Simulation summary

crystal  symmetry  case  theory  remark  result
BeSe(1 1 1)  F-43m, cubic  20.9 Å slab with stepped termination, surface cell a = 7.31 Å, b = 7.31 Å, γ = 60°, one of its two surfaces, outermost Be site  DFT (r2SCAN)  may depend on the slab's thickness  Bader atomic charge (minimum of 2 unique values) 1.61 e; net Bader charge, the higher of its 2 different values 1.62 e; nearest-neighbor Be–Se distance (smaller of 2 distinct values) 2.107 Å; d<sub>min</sub>(Be–Se), higher of 2 distinct values 2.109 Å
BaTiO<sub>3</sub>(1 1 0)  P4mm, tetragonal  tetragonal perovskite structure, 16.8 Å slab, a cut that shares one atomic plane's atoms between the two sides, with O outermost on both sides, reconstructed in a cell of 6.96 × 6.96 Å at 107°, for the Ti atom 0.94 Å below the outermost atom  DFT (r2SCAN)  in r2SCAN the structure is unstable, or nearly so, even before it's strained; may depend on the slab's thickness  QTAIM atomic charge 2.18 e; shortest Ti-O interatomic distance 1.76 Å
CaO(1 1 0)  Fm-3m, cubic  15.2 Å slab with stepped termination, surface cell a = 4.79 Å, b = 6.78 Å, outermost Ca site  DFT (r2SCAN)  -  QTAIM atomic charge 1.53 e; shortest Ca-O interatomic distance 2.245 Å
ZnSe(1 1 1)  F-43m, cubic  Se atom 0.83 Å beneath the outermost atom on one side of a stepped slab, thickness 19.6 Å, in-plane cell 8.02 Å × 8.02 Å, cell angle 60°  DFT (r2SCAN)  may depend on the slab's thickness  QTAIM atomic charge -0.85 e; shortest Se-Zn interatomic distance 2.39 Å
C  Fd-3m  (111) surface, 18.5 Å slab, cut between atomic planes 1.54 Å apart, reconstructed in a cell of 2.52 × 4.36 Å, for the C atom 0.01 Å below the outermost atom  DFT (r2SCAN)  -  QTAIM atomic charge 0.00 e; minimum C-C distance 1.438 Å; atomic moment μ<sub>at</sub> 0.16 μB
Nb(2 1 1)  Im-3m, cubic  Nb atom 1.09 Å beneath the outermost atom of a slab with a stepped cut, thickness 16.2 Å, in-plane cell 2.86 Å × 9.34 Å  DFT (r2SCAN)  r2SCAN probably overstates the clean faces' magnetism  QTAIM atomic charge -0.07 e; minimum Nb-Nb distance 2.675 Å
CuAu(1 1 0)  P4/mmm, tetragonal  L10 structure, 17.1 Å slab, with a stepped cut in a cell of 2.84 × 7.18 Å, for the Au atom 0.89 Å below the outermost atom  DFT (r2SCAN)  -  QTAIM atomic charge -0.30 e; shortest Au-Cu interatomic distance 2.595 Å